Formula; Symmetry; Theory; States at the Fermi level [per eV per atom]
cubic CaAl7; Fm-3m, No. 225; DFT (r2SCAN); 0.34